Compound & System & Functional & Remark & Result \\
\hline
3-atom Ta cluster on the bare RuAl(110) surface & best structure from the search, no reaction with the substrate & RPBE & the same calculation in r2SCAN+rVV10 missed its lab check & energy gain per atom on clustering of isolated adatoms (positive if clustering is favorable) -0.10 eV; ΔE for detaching one adatom to infinite separation on the surface 0.28 eV; formation energy per atom relative to the bulk metal 0.86 eV; E$_{bind}$ per atom, free-atom reference (positive = stable) 6.62 eV \\
6-atom In cluster on β-Si$_{3}$N$_{4}$(10$\bar{1}$0) with 4.5 NH$_{2}$ and 4.5 NH per nm² & best structure from the search, no reaction with the substrate & rev-vdW-DF2 & the same calculation in r2SCAN+rVV10 missed its lab check & energy gain per atom on clustering of isolated adatoms (positive if clustering is favorable) 0.95 eV; ΔE for detaching one adatom to infinite separation on the surface 1.51 eV; E$_{bind}$ per atom, free-atom reference (positive = stable) 1.73 eV; E_4 + E_2 − E$_{N}$ (adsorbed clusters, N the total number of atoms) 1.52 eV; E_3 + E_3 − E$_{N}$ (adsorbed clusters, N the total number of atoms) 1.94 eV \\
6-atom Rh cluster supported on α-cristobalite SiO$_{2}$(101) with a single-silanol density of 4.9 nm⁻² & best structure from the search, no reaction with the substrate & HSE06+D3(BJ)//r2SCAN+rVV10 & the same calculation in r2SCAN+rVV10 missed its lab check; may include a change of the surface itself; the intact adatom is only metastable & energy gain per atom on clustering of isolated adatoms (positive if clustering is favorable) 1.61 eV \\
Al_2 on hydroxylated monoclinic HfO$_{2}$($\bar{1}$11) (2.3 terminal, 2.3 bridging OH per nm²) & best structure from the search, no reaction with the substrate & r2SCAN+rVV10 & this method missed its lab check; rests on an intact structure that is metastable against reacting with the surface & energy gain per atom on clustering of isolated adatoms (positive if clustering is favorable) -0.08 eV; ΔE for detaching one adatom to infinite separation on the surface -0.15 eV; formation energy per atom relative to the bulk metal 1.37 eV; E$_{bind}$ per atom, free-atom reference (positive = stable) 2.37 eV \\
4-atom palladium cluster supported on the bare (10$\bar{1}$0) surface of wurtzite ZnO & best structure from the search, no reaction with the substrate & HSE06+D3(BJ)//r2SCAN+rVV10 & the same calculation in r2SCAN+rVV10 missed its lab check & energy gain per atom on clustering of isolated adatoms (positive if clustering is favorable) 0.63 eV; E$_{bind}$ per atom, free-atom reference (positive = stable) 2.39 eV; E_2 + E_2 − E$_{N}$ (adsorbed clusters, N the total number of atoms) 1.58 eV \\
W3 supported on Si(100)-2×1 saturated with OH and H (one of each per dimer, all OH on the same side of the row) & lowest-energy configuration found, surface reaction allowed & DFT (PBEsol) & the same calculation in r2SCAN+rVV10 missed its lab check; may include a change of the surface itself; an atom lies within the surface; includes the cost of raising sunken adatoms to the surface; it reacts with the surface, and a lower structure may well be missing & energy gain per atom on clustering of isolated adatoms (positive if clustering is favorable) 0.19 eV \\
Bi_2 cluster adsorbed on Rh(111) & best structure from the search, no reaction with the substrate & RPBE & the same calculation in r2SCAN+rVV10 missed its lab check & energy gain per atom on clustering of isolated adatoms (positive if clustering is favorable) 0.00 eV; ΔE for detaching one adatom to infinite separation on the surface 0.00 eV; E$_{bind}$ per atom, free-atom reference (positive = stable) 3.63 eV \\
4-atom Al cluster on the bare InP(110) surface & best structure from the search, no reaction with the substrate & HSE06+D3(BJ)//r2SCAN+rVV10 & the same calculation in r2SCAN+rVV10 missed its lab check; may include a change of the surface itself; the intact adatom is only metastable; rests on an intact structure that is metastable against reacting with the surface; the flat form isn't level & energy gain per atom on clustering of isolated adatoms (positive if clustering is favorable) 0.53 eV \\
Mg_4 cluster adsorbed on Mo(110) & best structure from the search, no reaction with the substrate & r2SCAN+rVV10 & this method missed its lab check; a larger cell may hold a lower, longer shape & energy gain per atom on clustering of isolated adatoms (positive if clustering is favorable) 0.09 eV; ΔE for detaching one adatom to infinite separation on the surface 0.13 eV; formation energy per atom relative to the bulk metal -0.59 eV; E$_{bind}$ per atom, free-atom reference (positive = stable) 2.40 eV; E_2 + E_2 − E$_{N}$ (adsorbed clusters, N the total number of atoms) 0.20 eV \\
Bi_5 on unpassivated Ge(100) p(2×2) (buckled-dimer reconstruction) & best structure from the search, no reaction with the substrate & r2SCAN+rVV10 & this method missed its lab check; may include a change of the surface itself & energy gain per atom on clustering of isolated adatoms (positive if clustering is favorable) 0.50 eV; ΔE for detaching one adatom to infinite separation on the surface 0.15 eV \\
Mn_6 cluster adsorbed on Ti(0001) & best structure from the search, no reaction with the substrate & RPBE & the same calculation in r2SCAN+rVV10 missed its lab check; the slab's magnetism may be an artefact; a cluster changed between flat and heaped in this method; its magnetic state differs between methods & energy gain per atom on clustering of isolated adatoms (positive if clustering is favorable) 0.19 eV; E$_{bind}$ per atom, free-atom reference (positive = stable) 2.98 eV \\
a 2-atom Ti cluster on monolayer MoTe2 & lowest form found, unreacted with the surface & DFT (PBEsol) & the same calculation in r2SCAN+rVV10 missed its lab check; its magnetic state differs between methods & energy gain per atom on clustering of isolated adatoms (positive if clustering is favorable) 0.56 eV; ΔE for detaching one adatom to infinite separation on the surface 1.13 eV; formation energy per atom relative to the bulk metal 2.88 eV; E$_{bind}$ per atom, free-atom reference (positive = stable) 2.94 eV \\